Calculated properties

Q: What does r2SCAN give for LaO6PuRb2 [Fm-3m]?
A: The nearest neighbours (Pu–O) is 2.01 Å, the nearest neighbours (La–O) is 2.40 Å and the nearest neighbours (Rb–O) is 3.12 Å.

Task: estimate the r²SCAN+rVV10 result for Cl6K2LiLu [Fm-3m].
Answer: nearest neighbours (Li–Cl) 2.49 Å, nearest neighbours (Lu–Cl) 2.55 Å and nearest neighbours (K–Cl) 3.57 Å

Q: What does r2SCAN give for SrSeO3 [P21/c]?
A: The nearest neighbours (Se–O) is 1.69 Å and the nearest neighbours (Sr–O) is 2.49 Å.

Q: What does r2SCAN give for Co3NiSb12 [R-3]?
A: The nearest neighbours (Co–Sb) is 2.52 Å and the nearest neighbours (Ni–Sb) is 2.57 Å.

Q: What does r2SCAN give for Hf5In [P-62m]?
A: The nearest neighbours (Hf–Hf) is 3.11 Å and the nearest neighbours (Hf–In) is 3.11 Å.

Task: estimate the r2SCAN result for Cu3Si [Pm-3n].
Answer: nearest neighbours (Cu–Cu) 2.28 Å and nearest neighbours (Cu–Si) 2.54 Å

Q: What does r2SCAN give for Nb4Sn2Ta5 [P-1]?
A: The nearest neighbours (Ta–Ta) is 2.78 Å, the nearest neighbours (Ta–Nb) is 2.80 Å and the nearest neighbours (Nb–Sn) is 2.85 Å.

Q: What does r²SCAN+rVV10 give for C4H12N2O10Se2V2 [P2_1/c]?
A: The nearest neighbours (N–H) is 1.04 Å, the nearest neighbours (H–C) is 1.09 Å, the nearest neighbours (V–O) is 1.62 Å, the nearest neighbours (O–Se) is 1.69 Å and the nearest neighbours (H–O) is 1.73 Å.

Task: estimate the r²SCAN+rVV10 result for C6H6Cl2FeN2S2 [C2/c].
Answer: nearest neighbours (C–H) 1.08 Å, nearest neighbours (C–N) 1.31 Å, nearest neighbours (C–S) 1.70 Å, nearest neighbours (Fe–N) 2.13 Å and nearest neighbours (Fe–Cl) 2.50 Å

Task: estimate the r²SCAN+U+rVV10 result for Br6NiRbRu [P312].
Answer: nearest neighbours (Ru–Br) 2.51 Å, nearest neighbours (Ni–Br) 2.55 Å and nearest neighbours (Rb–Br) 3.37 Å

Q: What does r2SCAN give for Si6Ti2V [C222]?
A: The nearest neighbours (Si–Si) is 2.51 Å, the nearest neighbours (V–Si) is 2.53 Å and the nearest neighbours (Ti–Si) is 2.55 Å.

Task: estimate the r²SCAN+U result for Mo3O12Sr4Ti [P2/m].
Answer: nearest neighbours (Ti–O) 1.94 Å, nearest neighbours (Mo–O) 1.98 Å and nearest neighbours (Sr–O) 2.60 Å